Calculated properties

Compound  Space group  System  Method  Result
Cl_Si at the (112)[1-10] STGB in C11b MoSi<sub>2</sub>  -  solute coverage of 1.22 nm⁻²  r²SCAN  shortest Cl-Si distance 2.17 Å; shortest Cl-Mo distance 2.48 Å; Bader charge of the Cl solute -0.90 e; expansion normal to the boundary, relative to the clean one 0.02 Å
TiSi<sub>2</sub>  Fddd  interstitial chlorine (Cl<sub>i</sub>) diffusion, at rest Cl takes a site of Si and pushes that atom out, with a the shortest axis and c the longest, at the highest saddle for diffusion within the (010) plane, Cl next to 6 Si and 2 Ti, host Si displaced off the lattice sites  r²SCAN  shortest Cl-Si distance 2.28 Å; shortest Cl-Ti distance 2.34 Å; distance of Cl from the nearest ideal Si site (a vacated one) 1.26 Å; length of Cl's hop 1.33 Å